{"compound": "Zr6AlC", "space_group": "R-3", "method": "MACE-MPA-0 (machine-learned potential)", "C44 [GPa]": 29.79, "Poisson's ratio νH in the Hill approximation": 0.350, "isotropic aggregate VP [km s⁻¹]": 4.708, "transverse wave speed cT in a polycrystalline solid [km s⁻¹]": 2.260, "θD^el [K]": 279.4}
{"compound": "HfRh2Zn", "space_group": "Fm-3m", "method": "PET-OMat-S (machine-learned potential)", "remark": "without LO-TO splitting", "highest-frequency Γ mode without LO–TO splitting [cm⁻¹]": 181}
{"compound": "CsAgMgTe2", "space_group": "I-4m2", "system": "under uniaxial strain of -1.5% in the [100] direction", "method": "r2SCAN meta-GGA", "mean atomic volume [Å^3/atom]": 34}
{"compound": "Sn2Si3", "space_group": "Imm2", "method": "PET-OMAD-S (machine-learned potential)", "lowest q = 0 optical phonon frequency ν_opt (minus sign if imaginary) [cm⁻¹]": 37.84}
{"compound": "Li2MgGeSe3S", "space_group": "P1", "method": "DFT (PBEsol)", "remark": "without LO-TO splitting", "highest-frequency Γ mode without LO–TO splitting [cm⁻¹]": 390}
{"compound": "YZrPd2Sb2", "space_group": "P-3m1", "method": "MACE-MPA-0 (machine-learned potential)", "E_form [eV per atom]": -0.9}
{"compound": "CaFeO4", "space_group": "I41/a", "method": "DFT (PBEsol)", "B0 [GPa]": 86}
{"compound": "Nb6Cr", "space_group": "C2/m", "method": "r2SCAN meta-GGA", "⟨dNN⟩ (Cr site, 8-fold coordination) [angstrom]": 2.722}
{"compound": "Zn3Ag3Al2", "space_group": "P-62m", "method": "HSE06 hybrid DFT", "density of electronic states g(E) within roughly 0.2 eV on either side of the Fermi level [states/eV per atom]": 0.244}
{"compound": "GeAsSe", "space_group": "Pnna", "system": "under uniaxial strain of +0.75% in the [010] direction", "method": "HSE06+D3(BJ)", "theoretical direct gap Eg,dir [eV]": 2.478}
{"compound": "Pd7Au", "space_group": "Fm-3m", "method": "GFN1-xTB (tight binding)", "mean atomic volume [Å^3/atom]": 16}
{"compound": "InGa3AlAs5", "space_group": "R3m", "method": "HSE06 hybrid DFT", "mean atomic volume [Å^3/atom]": 24}
{"compound": "LaLuTa2O8", "space_group": "C2", "method": "HSE06 hybrid DFT", "theoretical bandgap energy [eV]": 5.7}
{"compound": "Zr2Ti3Ir", "space_group": "R-3m", "method": "rSCAN", "theoretical bandgap energy [eV]": 0.0}
{"compound": "Ca2AlNbO6", "space_group": "I4/m", "method": "r2SCAN meta-GGA", "average electron effective mass [mₑ]": 1.35}
{"compound": "BeZnSeTe", "space_group": "R3m", "method": "DFT-LDA", "theoretical bandgap energy [eV]": 1.3}